At the DFT-HSE06 level, Mg on Hf's site next to Sr on Hf's site in monoclinic HfO2 (P21/c) (remark: Mg_Hf–Sr_Hf(-4) may not be converged) shows a total magnetization for charge state q = -4 of 0 μB. According to DFT-HSE06, the Be–Mg complex (Be$_{\mathrm{Ga}}$–Mg$_{\mathrm{Ga}}$) in wurtzite GaN has a total magnetization for charge state q = -1 of 1 μB and a total magnetization for charge state q = -2 of 0 μB. At the DFT-HSE06 level, the Be–Ti complex (Be$_{\mathrm{Al}}$–Ti$_{\mathrm{Al}}$) in wurtzite AlN (P6$_3$mc) shows a total magnetization for charge state q = +1 of 1 μB, a total magnetization for charge state q = 0 of 0 μB, a total magnetization for charge state q = -1 of 1 μB and a total magnetization for charge state q = -2 of 2 μB. According to DFT-HSE06, the B–Mn complex (B$_{\mathrm{Si}}$–Mn$_{\mathrm{i}}$) in diamond cubic Si (Fd-3m) has a total magnetization for charge state q = +1 of 5 μB and a total magnetization for charge state q = 0 of 4 μB.